Calculated properties

Within HSE06 at r2SCAN's lattice, a silicon–vacancy defect pair (Si<sub>Hf</sub>–V<sub>Hf</sub>) in o-hafnium oxide (#29) (charge state -4, C1 symmetry) is found to have a bond length Si-O (the shortest at the defect) of 1.580 Å.